PBE predicts that NbSnO4 (Cmmm, #65) (at 3 GPa) has a density of states within about 0.2 eV of the Fermi energy of 0.272 states/eV per atom.